First-principles data

Within LAK on r²SCAN geometries, a Ga atom (neighbours O at 1.84, 1.93, 1.96 and 1.98 Å; H at 1.71 Å; nearest metal Ga at 2.66 Å; 1.71 Å from the defect) at interstitial H (charge -1; as H on metal; nearest metals Ga at 1.7 Å, Ga at 1.8 Å, Ga at 2.7 Å, Ga at 3.2 Å and Ga at 3.2 Å) in amorphous In-Ga oxide (In:Ga = 1:5) (remark: such values missed their lab check; a learned potential made the glass; usually not the lowest form at this charge) is found to have a ⁷¹Ga quadrupolar coupling constant C_Q of -25.3 MHz and a η_Q of 0.89.